Computed values

Calculations on NbF (niobium monofluoride) (space group Cmmm) with r2SCAN meta-GGA yield a heat of formation of -1.61 eV atom⁻¹. With r2SCAN meta-GGA, we obtain for Ca$_2$Mg$_3$CdNiS$_7$ (space group R3m) a heat of formation of -1.53 eV atom⁻¹. Calculations on Li$_2$Ni$_2$(SO$_4$)$_3$ (space group Pbcn) with r²SCAN+U yield a heat of formation of -1.73 eV atom⁻¹. Calculations on BaCaGeTe$_4$ (space group I-4) with r²SCAN+rVV10 yield a heat of formation of -1.09 eV atom⁻¹.